Simulation summary

formula & symmetry & method & shear modulus (Hill average) [GPa] & Young's modulus (Hill average) [GPa] & highest zone-centre vibration of the computed cell [cm⁻¹] & energy of mixing from Mg2Si and Mg2Ge in the Fm-3m structure [meV/atom] & Poisson's ratio (Hill average) & longitudinal speed of sound in a polycrystal [km/s] \\
\hline
Mg8SiGe3 & Pm-3m & PBEsol & 42.83 & 101.5 & 325.0 & 0.117 & 0.184 & 6.227 \\